Computed values

At the r2SCAN meta-GGA level, BaAg2Zn4 (I4/mmm, no. 139) shows a spectral width of the hyperbolic regime of 0.00 eV and an average imaginary part of the interband relative permittivity (800–2500 nm) of 37.
At the r2SCAN+rVV10 level, Ba3Pt2Zn2As4 (P-3m1, no. 164) shows an average volume of barium atoms by Bader partitioning of 26.2 Å3, an average volume of platinum atoms by Bader partitioning of 26.7 Å3, an average volume of zinc atoms by Bader partitioning of 16.2 Å3 and an average volume of arsenic atoms by Bader partitioning of 27.2 Å3.
According to r2SCAN meta-GGA, TiCoRuSi (F-43m) has a total magnetic moment per atom of 0.00 μB per atom.
According to r2SCAN meta-GGA, Zr2V12P7 (P-6, no. 174) has a mean atoms-in-molecules (AIM) charge on Zr of 1.54 e, a mean atoms-in-molecules (AIM) charge on V of 0.78 e and a mean atoms-in-molecules (AIM) charge on P of -1.78 e.
At the r2SCAN meta-GGA level, KRh(SO4)2 (C2/m) shows an effective mass of electrons of 2.10 m₀.
According to r2SCAN meta-GGA, Rb2CaPu3O12 (C2, no. 5) has an enthalpy of formation of -2.55 eV per atom.
According to r2SCAN meta-GGA, MgCoSn4 (I4/mcm, no. 140) has a Co-projected spin moment magnitude from a calculation with spin-orbit coupling of 1.28 Bohr magnetons and a total spin moment (SOC included) of 1.15 μB per formula unit.
According to r2SCAN meta-GGA, Sr2CaAu4Ga3 (P-4m2, no. 115) has a CIE L* of 82, a CIE 1976 a* coordinate of 1, a b* coordinate in CIELAB colour space of 3 and a metric chroma C*ab of 3.